Calculated properties

1. KLaNaNbO₅ in P4/nmm, O vacancy, 8j site at (0.02, 0.02, 0.68): DD-RSH-CAM (remark: further charges may be stable) transition level above valence band (+2/+1) 4.79 eV, transition level below conduction band (+2/+1) 1.97 eV, transition level above valence band (+1/0) 5.16 eV, transition level below conduction band (+1/0) 1.60 eV
2. B₄Mn₂Ta in Immm, neutral Mn vacancy, manganese-rich environment: r2SCAN formation energy 2.6 eV
3. BaNb₄O₁₂Sr(001) surface in P4/mmm, terminated by a half layer of BaO₂, with Nb₂O₄ beneath, from the bulk band edges: HSE06 ionization potential 6.2 eV
4. PbSe3 in P21/m, (10-1) surface, ending in Se over Se and Pb, from the bulk band edges: HSE06 ionization potential 5.0 eV
5. ordered MnSe₁.₅S₀.₅ in P-3m1: r2SCAN+rVV10 exfoliation energy 20.2 meV/Å², exfoliation energy 72 meV/atom, layer ionisation energy 5.32 eV, layer electron affinity 5.22 eV
6. Cu₂MgS₃SeSi in Cm, Al substituting for Mg, at the chemical potential limit most favorable to the defect: r2SCAN with HSE06 band edges formation energy with Fermi level in mid gap 1.28 eV
7. Cl₆PtTl₂(331) surface in Fm-3m, terminated by 2 Cl (out of TlCl₃), with TlCl (out of TlCl₃) and Pt beneath: r2SCAN+rVV10 outer atoms move out from slab middle (Cl) -0.05 Å
8. W3Mo in Fm-3m, (111) surface, ending in half a plane of Mo over W: r2SCAN outer atoms move out from slab middle (Mo) -0.29 Å
9. CuHgSCl in Pmma, (001) surface, ending in Cl over Cu2Hg: r2SCAN+rVV10 surface energy 0.4 J/m2
10. ordered Ba₀.₇₅Ca₀.₂₅O(010) surface in Amm2, terminated by a half layer of Ba, with O beneath, from the bulk band edges: r2SCAN ionization potential 2.8 eV
11. m-HfO₂, Sc substituting for Hf complexed with Sc substituting for Hf: r2SCAN (remark: the host may rearrange around Sc_Hf–Sc_Hf(+1)) transition level above valence band (+1/0) -0.04 eV
12. GeMg₂P₄Sn(101) surface in I-4, terminated by a half layer of P, with Mg, P and Sn beneath, from the bulk band edges: r2SCAN ionization potential 5.0 eV
13. MnO₃Si in P2₁/c: r2SCAN+U magnetic moment 0.0 μB/atom
14. Ca₄GeN₄(-113) surface in P-1, CaN-terminated, with Ca₃GeN₃ beneath: r2SCAN surface energy 1.0 J/m2
15. BeHgSe₂ in I-42d, interstitial Be, at the chemical potential limit most favorable to the defect: r2SCAN with HSE06 band edges formation energy with Fermi level at valence band top (charge +2) 0.15 eV, formation energy with Fermi level at valence band top (charge 0) 3.59 eV
16. Zr₀.₃₅Hf₀.₆₅Se₃ in P2₁/m, random solid solution: r2SCAN+rVV10 volume 24 Å³/atom
17. GeIr₂Mg₂(001) surface in Immm, Mg-terminated, with Ir₂Ge beneath: r2SCAN tensile surface stress averaged over directions 0.7 N/m
18. Ag₂Al₂S₃Te in C2, S vacancy, 4c position, (x, y, z) = (0.25, 0.29, 0.7), growth chemical potentials minimizing the defect's E_form: r2SCAN with HSE06 band edges formation energy with Fermi level at valence band top (charge +2) -0.03 eV, formation energy with Fermi level at valence band top (charge +1) 1.69 eV, formation energy with Fermi level at valence band top (charge 0) 1.61 eV, formation energy with Fermi level at valence band top (charge -1) 3.90 eV, formation energy with Fermi level at valence band top (charge -2) 6.78 eV
19. T2-Al₂C₂Mg, Sc substituting for Mg: r2SCAN with HSE06 band edges (remark: further charges may be stable) emission width at 300 K (hole capture at charge 0) 0.38 eV
20. WMoSe4 in P-6m2, F on Se's site, site 2g at 0 0 0.37: r2SCAN+rVV10 with HSE06 band edges transition level above valence band (+1/0) 0.58 eV, transition level below conduction band (+1/0) 0.84 eV, transition level above valence band (0/-1) 1.40 eV, transition level below conduction band (0/-1) 0.02 eV
21. ordered Hf₀.₅Zr₀.₅O₂ in Pc, Ga substituting for Hf complexed with Ti substituting for Hf, atomically ordered alloy: PBE0 binding energy (positive if they attract) (Ga_Hf(0) + Ti_Hf(0) → Ga_Hf–Ti_Hf(0)) 0.29 eV, binding energy (positive if they attract) (Ga_Hf(-1) + Ti_Hf(0) → Ga_Hf–Ti_Hf(-1)) 0.20 eV, binding energy (positive if they attract) (Ga_Hf(-1) + Ti_Hf(-1) → Ga_Hf–Ti_Hf(-2)) -0.06 eV, binding energy (positive if they attract) (Ga_Hf(-1) + Ti_Hf(-2) → Ga_Hf–Ti_Hf(-3)) -0.16 eV
22. paracostibite CoSSb, S vacancy: r2SCAN with HSE06 band edges (remark: further charges may be stable) zero phonon line (hole capture at charge -1) 0.60 eV, relaxation energy (hole capture at charge -1) 0.05 eV, emission peak if radiative (hole capture at charge -1) 0.55 eV, emission width at 300 K (hole capture at charge -1) 0.12 eV
23. Cu₂GaLaO₇Sr₂(310) surface in Ima2, Cu-terminated, with Cu and Sr beneath, from the bulk band edges: HSE06 electron affinity 2.9 eV
24. β-N₄Si₃, C substituting for Si complexed with a N vacancy: PBE0 (remark: C_Si–v_N can rearrange into a lower defect) transition level above valence band (+3/+1) 1.17 eV, transition level above valence band (+1/0) 3.49 eV, transition level above valence band (0/-1) 4.05 eV, transition level above valence band (-1/-2) 4.31 eV
25. Fe0.5Y0.5Pd3 in Pm-3m, random alloy: r2SCAN mixing energy 33.6 meV/atom, interaction parameter 0.538 eV per shared site, net spin moment 0.55 μB/atom, density 10.29 g/cm³, volume above Vegard's law 0.4 %
26. Nd₁₀S₁₉ in P4₂/n, F substituting for S, 8g site at (0.05, 0.15, 0.56), under growth conditions most favorable to the defect: r2SCAN with HSE06 band edges formation energy with Fermi level in mid gap 1.29 eV
27. Zn₀.₅Ni₀.₅CO₃ in R-3c, random solid solution: r2SCAN+U formation energy -1.6 eV/atom
28. Ba₂LaO₆Ta(11-1) surface in C2/m, O-terminated, with LaTaO₂ beneath, from the bulk band edges: r2SCAN electron affinity 1.1 eV
29. Si₃Y(110) surface in I4/mmm, terminated by a half layer of YSi₂, with Si beneath: r2SCAN work function 3.9 eV
30. monoclinic FOSc(11-1) surface, F-terminated, with O beneath: r2SCAN calculated gap at face 4.93 eV
31. ordered Sr₀.₅Ca₀.₅O(10-17) surface in R-3m, terminated by a half layer of Sr, with O beneath, from the bulk band edges: r2SCAN electron affinity -0.4 eV
32. hafnon (HfO₄Si), N substituting for O complexed with an O vacancy: HSE06 binding energy (positive if they attract) (Fermi level at mid-gap) 0.60 eV, binding energy (positive if they attract) (between neutral defects) 1.23 eV